{"formula": "aqueous equilibrium [Ce(H2O)9]⁴⁺ + C2H4O7P2⁴⁻ ⇌ [Ce(C2H5O7P2)(OH)(H2O)4] + 4 H2O", "case": "ligand, in any protonation state: 1-hydroxyethane-1,1-diphosphonate", "xc": "ωB97M-V/SMD//B3LYP-D4 with 12 explicit outer waters", "remark": "this method missed its lab check; the method's mean absolute error on like measurements is 2.5 log units", "log K for binding at 25 °C": 29.3, "standard reaction Gibbs energy at 25 °C [kJ/mol]": -167.2}
{"formula": "aqueous complexation reaction Fe(C2H3O2)2(H2O)4⁺ + C2H3O2⁻ = Fe(C2H3O2)3(H2O)3⁰ + H2O", "case": "ligand, in any protonation state: acetate", "xc": "LC-ωPBE-D3(BJ)/SMD//B3LYP-D4 with no outer waters", "remark": "the same calculation in ωB97M-V/SMD missed its lab check; the method's mean absolute error on like measurements is 10.4 log units", "log K for binding at 25 °C": 9.8}
{"formula": "aqueous equilibrium [Ce(H2O)9]⁴⁺ + C2H6O7P2²⁻ ⇌ [Ce(C2H6O7P2)(H2O)7]²⁺ + 2 H2O", "case": "ligand, in any protonation state: 1-hydroxyethane-1,1-diphosphonate", "xc": "r2SCAN-D4/SMD//B3LYP-D4 with 12 explicit outer waters", "remark": "the same calculation in ωB97M-V/SMD missed its lab check; the method's mean absolute error on like measurements is 2.9 log units", "log K for binding at 25 °C": 13.8}
{"formula": "complexation equilibrium [Ge(H2O)4]²⁺ + C2O4²⁻ ⇌ [Ge(C2O4)(H2O)] + 3 H2O in water", "case": "ligand, in any protonation state: oxalate", "xc": "LC-ωPBE-D3(BJ)/SMD//B3LYP-D4 with no outer waters", "remark": "the same calculation in ωB97M-V/SMD missed its lab check; the method's mean absolute error on like measurements is 10.4 log units", "log K for binding at 25 °C": 29.5}
{"formula": "anation of aqueous [GaI(H2O)5]²⁺ by I⁻ yielding [GaI2(H2O)4]⁺ + H2O", "xc": "ωB97M-V/SMD//B3LYP-D4 with no outer waters", "remark": "this method missed its lab check; the method's mean absolute error on like measurements is 9.3 log units", "log K for binding at 25 °C": 1.8, "standard reaction Gibbs energy at 25 °C [kJ/mol]": -10.2}
{"formula": "aqueous complexation reaction Pt(C2H3O2)(H2O)3⁺ + C2H3O2⁻ = Pt(C2H3O2)2(H2O)2⁰ + H2O", "case": "ligand, in any protonation state: acetate", "xc": "LC-ωPBE-D3(BJ)/SMD//B3LYP-D4 with no outer waters", "remark": "the same calculation in ωB97M-V/SMD missed its lab check; the method's mean absolute error on like measurements is 10.4 log units", "log K for binding at 25 °C": 11.8}
{"formula": "C6H5N3 binding to [Ru(C6H5N3)(H2O)5]³⁺ in water (giving [Ru(C6H5N3)2(H2O)4]³⁺ + H2O)", "case": "ligand, in any protonation state: benzotriazole", "xc": "LC-ωPBE-D3(BJ)/SMD//B3LYP-D4 with no outer waters", "remark": "the same calculation in ωB97M-V/SMD missed its lab check; the method's mean absolute error on like measurements is 10.4 log units", "log K for binding at 25 °C": 8.1}
{"formula": "aqueous complexation reaction [Ce(H2O)8]³⁺ + C5H8NO2⁻ = [Ce(C5H8NO2)(H2O)7]²⁺ + H2O", "case": "ligand, in any protonation state: L-prolinate", "xc": "ωB97M-V/SMD//B3LYP-D4 with 12 explicit outer waters", "remark": "this method missed its lab check; the method's mean absolute error on like measurements is 2.5 log units", "log K for binding at 25 °C": 4.9, "standard reaction Gibbs energy at 25 °C [kJ/mol]": -28.2}